Ti2Nb2CN3(1 1 0) surface (P4mm), thickness t = 4.3 Å
functional: HSE06
E_vac − E_F: 2.72 eV

ZrMoN2(10-10) surface (P31m), thickness t = 10.6 Å
functional: r²SCAN
E_vac − E_F: 3.41 eV

CoAuSn4, (10-10) film, film thickness ~8 Å, {211}-oriented with respect to the parent cubic axes, Sb in place of the outermost Sn
functional: optB86b-vdW
remark: doubtful: a label or description may not fit the structure that was computed
E_vac − E_F: 4.54 eV

Cu3Sn, (111) film, ~9 Å thick, outermost Sn replaced by Pt
functional: PBEsol
E_vac − E_F: 5.06 eV

W3Mo2Ni(0 1 0) surface (Amm2), thickness t = 6.4 Å
functional: PBEsol
E_vac − E_F: 4.34 eV

TaWGe(10-10) surface (P-62m), thickness t = 18.3 Å
functional: r2SCAN+SOC
E_vac − E_F: 4.62 eV

RuIrPd (P3m1), (11-20) surface, 5.4 Å film
functional: LDA
E_vac − E_F: 4.97 eV

ZrIrPdAl(1 1 0) surface (F-43m), thickness t = 6.7 Å
functional: r²SCAN
E_vac − E_F: 4.14 eV

TiMo2S5Se, iodine substituting for sulfur (site 1 of 5) in a sheet, 1 in every 15 substituted
functional: HSE06
remark: doubtful
E_vac − E_F: 5.62 eV

Y2Nb2C3(1 1 0) surface (C2/m), thickness t = 9.7 Å
functional: v2-sregTM
E_vac − E_F: 2.52 eV

Cu2Bi2O2SSe (P4mm), sheet, 3 monolayers
functional: HISS
remark: doubtful
E_vac − E_F: 6.89 eV

Co2Ge3, (010) film, ~10 Å thick, outermost Ge replaced by Si
functional: HSE06
E_vac − E_F: 4.71 eV

Sr2Au2Bi(1 1 0) surface (Cmmm), thickness t = 13.5 Å
functional: HSE06
remark: doubtful
E_vac − E_F: 2.62 eV

LaNiAgSi2(1 0 0) surface (P4/nmm), thickness t = 8.3 Å
functional: vdW-DF3-opt1
E_vac − E_F: 4.09 eV

Au3In5Sn, (010) film, film thickness ~14 Å, {110}-oriented with respect to the parent cubic axes, Al in place of the outermost In
functional: LDA
E_vac − E_F: 4.37 eV

FeSb2(0 0 1) surface (Pnnm), thickness t = 7.8 Å
functional: r²SCAN
remark: doubtful
E_vac − E_F: 4.38 eV

Y4HfN5(1 1 0) surface (I4/m), thickness t = 10.7 Å
functional: HSE12s
E_vac − E_F: 1.88 eV

Co2Ni7, (11-20) film, approximately 8 Å thick, {211} in cubic notation
functional: PBEsol
E_vac − E_F: 4.90 eV

MgRh2, (10-10) film, ~13 Å thick, outermost Mg replaced by Cd
functional: HSE06
E_vac − E_F: 4.27 eV

Ba5CaMg4 (P4/mmm), (101) surface, 12.6 Å film
functional: BEEF-vdW
E_vac − E_F: 2.82 eV

Nb2CoSi2 (C2/m), (001) surface, 15.9 Å film
functional: PBEsol
E_vac − E_F: 3.97 eV

HfPt2Cu, (100) film, thickness ≈ 8 Å, indexed as {110} in the underlying tetragonal cell, Zn substituted for the outermost Cu
functional: optB88-vdW
E_vac − E_F: 4.87 eV

Mg2In7(0001) surface (P-31m), thickness t = 21.9 Å
functional: WC
remark: doubtful: the k-mesh, or the interpolation on it, may be too coarse
E_vac − E_F: 4.06 eV

Mg2YAu2(1 0 0) surface (I4/mmm), thickness t = 6.1 Å
functional: r²SCAN
E_vac − E_F: 3.62 eV

PtAgCu2(1 0 0) surface (I4/mmm), thickness t = 6.0 Å
functional: HSE03
E_vac − E_F: 4.76 eV

Au2Cu8Ge(1 0 0) surface (C2/m), thickness t = 12.6 Å
functional: MS-B86bl
E_vac − E_F: 4.73 eV

RhPt8Al2 (C2/m), (001) surface, 11.8 Å film
functional: TM
E_vac − E_F: 4.80 eV

Co5Te6(10-11) surface (R-3), thickness t = 10.8 Å
functional: SG4
E_vac − E_F: 4.47 eV

VO(1 0 0) surface (P4/nmm), thickness t = 7.0 Å
functional: HSE06
E_vac − E_F: 3.48 eV

LaRuFeP2(1 0 0) surface (I-4m2), thickness t = 5.9 Å
functional: PBEsol
E_vac − E_F: 4.12 eV

SrSiV2O8 (P-3), (11-20) surface, 7.9 Å film
functional: PBEsol
E_vac − E_F: 5.65 eV

Cu7Zn2, (10-10) film, about 12 Å thick
functional: r²SCAN
E_vac − E_F: 4.76 eV